low-density non-crystalline InGaZnO$_{4}$ (mass density 5.53 g/cm³), In atom (bonded to 6 O; 3.75 Å from the defect) at interstitial H (charge -1; as H on metal; nearest metals Zn at 1.7 Å, In at 1.9 Å, Zn at 3.0 Å, Ga at 3.3 Å and Ga at 3.5 Å) by HSE06 on r2SCAN geometries (remark: such values missed their lab check, which had only other elements; a learned potential made the glass; usually not the lowest form at this charge) -> ¹¹⁵In quadrupole coupling C_Q (eQV_zz/h) 193 MHz